First-principles data

α-cristobalite SiO2(101) with a surface Si-H density of 4.9 nm⁻², MoOCl4 adsorbed, supercell area of 1.63 nm² / rev-vdW-DF2//r2SCAN+rVV10 (remark: not checked against measurements) / non-dissociative adsorption energy (negative if bound) -0.43 eV